{"formula": "sodium chloride", "xc": "GGA-PBE", "E_f [eV atom⁻¹]": -1.83, "experimental value": "formation enthalpy -411.4 kJ/mol, or -2.132 eV/atom (298 K)"}
{"formula": "In₂Sc₂YN₅", "sg": "Immm", "xc": "GGA-PBE", "remark": "doubtful: it includes the strain energy of another functional's geometry", "E_f [eV atom⁻¹]": -0.97}
{"formula": "AlTaTiC", "sg": "P3̄m1", "xc": "r2SCAN+SOC", "remark": "doubtful: it includes the strain energy of another functional's geometry", "E_f [eV atom⁻¹]": -0.73}
{"formula": "K5NaSb2O8", "sg": "P2", "xc": "MACE-MPA-0+D3(BJ) (machine-learned potential)", "E_f [eV atom⁻¹]": -1.80}